Calculated properties

compound; space group; functional; result
BaUMoO6; C2/c; r2SCAN+U; "absolute value of the nuclear quadrupole coupling constant of molybdenum 5.27 MHz; highest ν_NQR(Mo) 1.58 MHz"
Li2Sr2AsP; P-6m2; DFT (r2SCAN); "absolute value of the nuclear quadrupole coupling constant of arsenic 30.1 MHz; highest ν_NQR(As) 15.0 MHz; EFG tensor eigenvalue V_zz for P 0.95 ×10²¹ V/m²; EFG asymmetry (P) 0.00"
CaIrZnAl; Amm2; DFT (r2SCAN); "absolute value of the nuclear quadrupole coupling constant of aluminum 11.5 MHz; highest ν_NQR(Al) 3.19 MHz"
CaMg2Pd2Ge2; R-3m; DFT (r2SCAN); "absolute value of the nuclear quadrupole coupling constant of magnesium 3.60 MHz; highest ν_NQR(Mg) 1.08 MHz; EFG tensor eigenvalue V_zz for Pd 3.42 ×10²¹ V/m²; EFG asymmetry (Pd) 0.00; absolute value of the nuclear quadrupole coupling constant of palladium 54.6 MHz; highest ν_NQR(Pd) 16.4 MHz"
Ca2Ir2Ga; C2/c; DFT (r2SCAN); "absolute value of the nuclear quadrupole coupling constant of gallium 40.8 MHz; highest ν_NQR(Ga) 21.8 MHz"
chalcopyrite lithium indium ditelluride; -; r2SCAN+rVV10; "absolute value of the nuclear quadrupole coupling constant of indium 6.93 MHz; highest ν_NQR(In) 1.15 MHz; EFG tensor eigenvalue V_zz for Te -36.9 ×10²¹ V/m²; EFG asymmetry (Te) 0.66"
CaBiS2F; P4/nmm; r2SCAN+rVV10; "absolute value of the nuclear quadrupole coupling constant of bismuth 538 MHz; highest ν_NQR(Bi) 89.7 MHz; EFG tensor eigenvalue V_zz for F 0.05 ×10²¹ V/m²; EFG asymmetry (F) 0.00"
ScIrGa4Al; P4/mmm; DFT (r2SCAN); "absolute value of the nuclear quadrupole coupling constant of gallium 52.1 MHz; highest ν_NQR(Ga) 26.9 MHz; EFG tensor eigenvalue V_zz for Al 0.73 ×10²¹ V/m²; EFG asymmetry (Al) 0.00; absolute value of the nuclear quadrupole coupling constant of aluminum 2.57 MHz; highest ν_NQR(Al) 0.772 MHz"